DFT results

## Ti–Ag pair (neutral atoms, isolated), energies in the center-of-mass system, classical scattering by the repulsive branch of the lowest state identified
scalar-relativistic Hartree-Fock results
remark: not checked against measurements
MTCS at 100 eV: 4.12 Å²
MTCS at 300 eV: 2.51 Å²
MTCS at 1000 eV: 1.38 Å²
MTCS at 3000 eV: 0.711 Å²

## Rb–Bi pair (neutral atoms, isolated), energies in the center-of-mass system, classical scattering by the repulsive branch of the lowest state identified
scalar-relativistic PBE0 results
remark: not checked against measurements
MTCS at 100 eV: 5.87 Å²
MTCS at 300 eV: 3.65 Å²
MTCS at 1000 eV: 2.05 Å²
MTCS at 3000 eV: 1.11 Å²

## an isolated pair of neutral He and Cl atoms, lowest electronic state found, classical scattering by the repulsive part of the potential, by centre-of-mass energy
scalar-relativistic Hartree-Fock results
remark: not checked against measurements
MTCS at 100 eV: 1.13 Å²
MTCS at 300 eV: 0.539 Å²
MTCS at 1000 eV: 0.178 Å²
MTCS at 3000 eV: 0.0514 Å²

## He–Pd pair (neutral atoms, isolated), energies in the center-of-mass system, classical scattering by the repulsive branch of the lowest state identified
scalar-relativistic r2SCAN results
remark: not checked against measurements
MTCS at 100 eV: 1.50 Å²
MTCS at 300 eV: 0.788 Å²
MTCS at 1000 eV: 0.336 Å²
MTCS at 3000 eV: 0.121 Å²

## an isolated pair of neutral F and Ru atoms, lowest electronic state found, classical scattering by the repulsive part of the potential, by centre-of-mass energy
scalar-relativistic LDA results
remark: not checked against measurements
MTCS at 100 eV: 2.66 Å²
MTCS at 300 eV: 1.63 Å²
MTCS at 1000 eV: 0.857 Å²
MTCS at 3000 eV: 0.397 Å²

## C–Os pair (neutral atoms, isolated), energies in the center-of-mass system, classical scattering by the repulsive branch of the lowest state identified
scalar-relativistic ωB97M-V results
remark: not checked against measurements
MTCS at 100 eV: 2.55 Å²
MTCS at 300 eV: 1.59 Å²
MTCS at 1000 eV: 0.801 Å²
MTCS at 3000 eV: 0.376 Å²

## an isolated pair of neutral O and S atoms, lowest electronic state found, classical scattering by the repulsive part of the potential, by centre-of-mass energy
scalar-relativistic CCSD(T) results
remark: not checked against measurements
MTCS at 100 eV: 1.99 Å²
MTCS at 300 eV: 1.17 Å²
MTCS at 1000 eV: 0.484 Å²
MTCS at 3000 eV: 0.192 Å²

## V–As pair (neutral atoms, isolated), energies in the center-of-mass system, classical scattering by the repulsive branch of the lowest state identified
scalar-relativistic CCSD(T) results
remark: not checked against measurements
MTCS at 100 eV: 3.78 Å²
MTCS at 300 eV: 2.30 Å²
MTCS at 1000 eV: 1.16 Å²
MTCS at 3000 eV: 0.583 Å²

## P–Ag pair (neutral atoms, isolated), energies in the center-of-mass system, classical scattering by the repulsive branch of the lowest state identified
scalar-relativistic CCSD(T) results
remark: not checked against measurements
MTCS at 100 eV: 3.70 Å²
MTCS at 300 eV: 2.33 Å²
MTCS at 1000 eV: 1.21 Å²
MTCS at 3000 eV: 0.583 Å²

## K–Au pair (neutral atoms, isolated), energies in the center-of-mass system, classical scattering by the repulsive branch of the lowest state identified
scalar-relativistic r2SCAN results
remark: not checked against measurements
MTCS at 100 eV: 4.40 Å²
MTCS at 300 eV: 2.75 Å²
MTCS at 1000 eV: 1.52 Å²
MTCS at 3000 eV: 0.793 Å²

## V–Pt pair (neutral atoms, isolated), energies in the center-of-mass system, classical scattering by the repulsive branch of the lowest state identified
scalar-relativistic r2SCAN results
remark: not checked against measurements
MTCS at 100 eV: 4.11 Å²
MTCS at 300 eV: 2.70 Å²
MTCS at 1000 eV: 1.56 Å²
MTCS at 3000 eV: 0.848 Å²

## Ar–Ag pair (neutral atoms, isolated), energies in the center-of-mass system, classical scattering by the repulsive branch of the lowest state identified
scalar-relativistic Hartree-Fock results
remark: not checked against measurements
MTCS at 100 eV: 4.10 Å²
MTCS at 300 eV: 2.47 Å²
MTCS at 1000 eV: 1.33 Å²
MTCS at 3000 eV: 0.649 Å²

## an isolated pair of neutral C and Bi atoms, lowest electronic state found, classical scattering by the repulsive part of the potential, by centre-of-mass energy
scalar-relativistic r2SCAN results
remark: not checked against measurements
MTCS at 100 eV: 3.14 Å²
MTCS at 300 eV: 1.83 Å²
MTCS at 1000 eV: 0.901 Å²
MTCS at 3000 eV: 0.415 Å²

## Co–Tl pair (neutral atoms, isolated), energies in the center-of-mass system, classical scattering by the repulsive branch of the lowest state identified
scalar-relativistic CCSD(T) results
remark: not checked against measurements; less sure, as one determinant describes the pair poorly
MTCS at 100 eV: 4.73 Å²
MTCS at 300 eV: 2.98 Å²

## Ca–Sn pair (neutral atoms, isolated), energies in the center-of-mass system, classical scattering by the repulsive branch of the lowest state identified
scalar-relativistic r2SCAN results
remark: not checked against measurements
MTCS at 100 eV: 4.69 Å²
MTCS at 300 eV: 2.76 Å²
MTCS at 1000 eV: 1.42 Å²
MTCS at 3000 eV: 0.708 Å²

## an isolated pair of neutral Zn and Pb atoms, lowest electronic state found, classical scattering by the repulsive part of the potential, by centre-of-mass energy
scalar-relativistic r2SCAN results
remark: not checked against measurements
MTCS at 100 eV: 4.81 Å²
MTCS at 300 eV: 3.13 Å²
MTCS at 1000 eV: 1.76 Å²
MTCS at 3000 eV: 0.974 Å²